{"compound": "MgBrAt", "space_group": "C2/m", "method": "HSEsol", "average electron effective mass [m₀]": 0.21}
{"compound": "Nb2ScYO8", "space_group": "I-4", "method": "DFT-PBEsol", "average electron effective mass [m₀]": 5.04}
{"compound": "SrLaCuTe3", "space_group": "P21/m", "method": "WC", "average electron effective mass [m₀]": 0.46}
{"compound": "Pb4Sr2I5Br7", "space_group": "Pm", "method": "TASK", "average electron effective mass [m₀]": 0.65}
{"compound": "InAgMg2Se4", "space_group": "Cm", "method": "OFR2", "average electron effective mass [m₀]": 0.12}
{"compound": "CaLi2Br4", "space_group": "C2/m", "method": "HISS", "average electron effective mass [m₀]": 0.38}
{"compound": "LiCaGaF6", "space_group": "P312", "method": "DFT (r2SCAN)", "average electron effective mass [m₀]": 0.61}
{"compound": "Pb4CaTe2Se3", "space_group": "Cm", "method": "DFT (r2SCAN)", "remark": "doubtful", "average electron effective mass [m₀]": 0.22}
{"compound": "AlB2PAs2", "space_group": "Imm2", "method": "DFT (LDA)", "average electron effective mass [m₀]": 0.35}
{"compound": "SnSrBaGeN4", "space_group": "I-4", "method": "AM05", "average electron effective mass [m₀]": 0.28}
{"compound": "GaCdAsS", "space_group": "R3m", "method": "MS-B86bl", "average electron effective mass [m₀]": 0.06}
{"compound": "IrTaO4", "space_group": "C2/m", "method": "DFT (r2SCAN)", "average electron effective mass [m₀]": 0.63}
{"compound": "CuTeSeCl", "space_group": "P21/c", "system": "free-standing 2D crystal, 2 layers", "method": "rVV10", "average electron effective mass [m₀]": 1.96}
{"compound": "Ga5P3As2", "space_group": "Imm2", "method": "TASK", "remark": "doubtful", "average electron effective mass [m₀]": 0.20}
{"compound": "CdZnK6H10", "space_group": "I-42m", "method": "WC", "average electron effective mass [m₀]": 0.60}
{"compound": "Be4Cd2Se5S", "space_group": "P1", "method": "hybrid DFT (HSE06)", "average electron effective mass [m₀]": 0.24}
{"compound": "HgCa2Br6", "space_group": "C2/m", "method": "r2SCAN+D3(BJ)", "average electron effective mass [m₀]": 0.45}
{"compound": "Bi5SbS4Te5", "space_group": "Cm", "method": "r2SCAN+D3(BJ)", "average electron effective mass [m₀]": 0.19}
{"compound": "SrI2", "space_group": "R-3m", "system": "free-standing 2D crystal, 3 layers", "method": "r2SCAN+D3(BJ)", "average electron effective mass [m₀]": 0.57}
{"compound": "Bi2Co2TaSc", "space_group": "Pmn21", "method": "DFT-PBEsol", "remark": "doubtful", "average electron effective mass [m₀]": 1.45}
{"compound": "GaAlRu", "space_group": "Fdd2", "method": "DFT (r2SCAN)", "remark": "doubtful: the gap is so narrow that the bands may be inverted", "average electron effective mass [m₀]": 1.73}
{"compound": "Nb3TaZn2N8", "space_group": "R-3m", "method": "mBEEF", "average electron effective mass [m₀]": 0.17}
{"compound": "V2Mg2SrO8", "space_group": "R3m", "method": "DFT (r2SCAN)", "remark": "doubtful", "average electron effective mass [m₀]": 4.45}
{"compound": "AgCs2As", "space_group": "Cmcm", "method": "DFT-PBEsol", "remark": "doubtful", "average electron effective mass [m₀]": 0.37}
{"compound": "Sn4Ge4Se3STe4", "space_group": "Cm", "method": "rev-vdW-DF2", "remark": "doubtful: the gap is so narrow that the bands may be inverted", "average electron effective mass [m₀]": 0.21}
{"compound": "AgZnMgF5", "space_group": "Cmc21", "method": "DFT (r2SCAN)", "average electron effective mass [m₀]": 0.52}
{"compound": "Bi2ZnRb2Cs2", "space_group": "R-3m", "method": "r2SCAN+SOC", "average electron effective mass [m₀]": 0.24}
{"compound": "Pb2K2AsSb", "space_group": "P3m1", "method": "DFT (r2SCAN)", "average electron effective mass [m₀]": 0.30}
{"compound": "TlBO3", "space_group": "R-3c", "method": "DFT-PBEsol", "average electron effective mass [m₀]": 0.33}
{"compound": "VLi3S3Se", "space_group": "R3m", "method": "SCAN", "average electron effective mass [m₀]": 2.21}
{"compound": "SrSbO2Cl", "space_group": "P21/m", "method": "r2SCAN+rVV10", "remark": "doubtful", "average electron effective mass [m₀]": 0.91}
{"compound": "Ba2SiS4", "space_group": "Ama2", "method": "DFT-PBEsol", "average electron effective mass [m₀]": 0.87}